Q: What does PBEsol+SOC give for Zr_{Cu} in chalcopyrite CuGaS2 (1 of 8 replaced) (remark: doubtful: the moment doesn't fit the electron count, so bands are partly filled on this k-mesh)?
A: The total spin magnetic moment of the cell is 1.663 μB, the maximum local spin moment is 0.704 μB and the maximum on-site orbital magnetic moment (absolute value) is 0.041 μB.

Q: What does r2SCAN give for Ta substituting for Pd in L12 FePd3 in Pm-3m (1 in 24) (remark: doubtful)?
A: The total spin magnetic moment of the cell is 32.06 μB.

Task: estimate the HSE06 result for a neutral F interstitial in BaOsFeO6 in P312 (27-atom cell) (remark: doubtful).
Answer: total spin magnetic moment of the cell 5 μB and maximum local spin moment 3.335 μB

Q: What does PBEsol give for a neutral Ti vacancy (site 1 of 2) in Zn2Ti3O8 in C2/m (26-atom cell)?
A: The total spin magnetic moment of the cell is 4 μB and the maximum local spin moment is 0.558 μB.

Q: What does SCAN give for Te_{I} in ordered BiSeCl0.5I0.5 in P3m1 (1 of 4 replaced)?
A: The total spin magnetic moment of the cell is 1 μB and the maximum local spin moment is 0.280 μB.

Task: estimate the r2SCAN+rVV10 result for v_{Cd}^{0} (next to 2 S and 2 Se) in ordered Mg0.25Cd0.75S0.75Se0.25 in Cm (48-atom simulation cell) (remark: doubtful: the moment doesn't fit the electron count, so bands are partly filled on this k-mesh).
Answer: total spin magnetic moment of the cell 1.859 μB and maximum local spin moment 0.332 μB

Q: What does M05 give for As_{Se} in AgBaS2SeY in Cmcm (1 of 6 replaced) (remark: doubtful)?
A: The total spin magnetic moment of the cell is 1 μB and the maximum local spin moment is 0.257 μB.

Task: estimate the LDA result for As_{Te} (next to 3 In) in AgIn5Te8 in P-42m (1 of 16 replaced) (remark: doubtful).
Answer: total spin magnetic moment of the cell 0.034 μB and maximum local spin moment 0.003 μB

Task: estimate the rev-vdW-DF2 result for Co_{W} in tungstenite (S2W) in P6_3/mmc (1 of 8 replaced) (remark: doubtful: the moment doesn't fit the electron count, so bands are partly filled on this k-mesh).
Answer: total spin magnetic moment of the cell 2.128 μB and maximum local spin moment 1.286 μB

Task: estimate the PBEsol result for H_{O} (4-fold site) in Ba2CuO6U in I4/m (1 of 18 replaced).
Answer: total spin magnetic moment of the cell 2 μB and maximum local spin moment 0.469 μB

Task: estimate the r2SCAN+D3(BJ) result for v_{In}^{0} (site 3 of 5) in Al2In5Sb7 in P1 (42-atom simulation cell).
Answer: total spin magnetic moment of the cell 1 μB and maximum local spin moment 0.267 μB

Q: What does ωB97X give for a neutral Cl-on-Au antisite in Rb2CuAuCl6 in I4/mmm (40-atom cell)?
A: The total spin magnetic moment of the cell is 2 μB.